Simulation summary

Compound & Symmetry & Case & Method & Result \\
\hline
Cs1 O8 Sb2 Ta1 & C2/m & in the unit cell of CsTaAs2O8 & TASK & median optical transition energy 9.661 eV \\
Ag1 H4 N1 O4 W1 & I-4 & - & TASK & median optical transition energy 10.19 eV \\
magnesium orthosilicate (Mg2SiO4) & P-3m1 & -2.25% [1-100] uniaxial strain, lateral dimensions fixed & PBEsol & median optical transition energy 11.97 eV; total energy per atom referenced to zero strain 3.514 meV per atom; stress along the uniaxial loading direction (positive for tension) -4.474 GPa \\
C2 N4 Si1 & Pn-3m & +3.6% isotropic strain within the (111) plane & PBEsol & median optical transition energy 6.055 eV; mean biaxial stress (tension positive) 2.590 GPa \\
tetragonal strontium stannate & I4/mcm & - & r2SCAN & median optical transition energy 9.523 eV \\
Al1 Au4 Ga3 Zr4 & P-43m & - & HSE06+BSE & median optical transition energy 2.622 eV \\
Bi1 Li2 O6 Ta1 & R3 & strained +1.5% in shear between [0001] and [11-20] & HSE06+BSE & median optical transition energy 6.098 eV \\
Li1 Nb1 O6 Sc2 & R3 & - & r2SCAN & median optical transition energy 8.278 eV \\
Cu3 La3 Sb4 & I-43d & +1.5% isotropic strain within the (110) plane & vdW-DF2 & median optical transition energy 1.884 eV; total energy per atom referenced to zero strain 3.818 meV per atom; mean biaxial stress (tension positive) 1.519 GPa \\
Cd4 S5 Zn1 & I-4m2 & -1.6% isotropic strain within the (001) plane & r2SCAN & median optical transition energy 6.327 eV; total energy per atom referenced to zero strain 2.373 meV per atom; mean biaxial stress (tension positive) -0.893 GPa \\
sodium aluminum tungstate (NaAlW2O8) & P-3m1 & - & r2SCAN & median optical transition energy 8.678 eV \\
F4 O2 Rb2 Te1 & I4/m & -1.5% strain applied along the [100] axis & PBEsol & median optical transition energy 11.01 eV; total energy per atom referenced to zero strain 0.365 meV per atom; stress along the uniaxial loading direction (positive for tension) -0.252 GPa \\
Cu1 F1 Se1 Sr1 & P4/nmm & - & PBEsol+D3(BJ) & median optical transition energy 5.389 eV \\
Ag1 Cl6 Rb1 Si1 & P312 & under 2 GPa pressure & PBEsol & median optical transition energy 9.112 eV \\
F1 H5 Rb2 Sn1 & I4mm & +2.25% strain applied along the [100] axis & HSE06+BSE & median optical transition energy 6.257 eV \\
Hf1 O3 & Cmcm & -1% isotropic strain within the (010) plane & r2SCAN+D3(BJ) & median optical transition energy 10.16 eV; total energy per atom referenced to zero strain 2.865 meV per atom; mean biaxial stress (tension positive) -3.662 GPa \\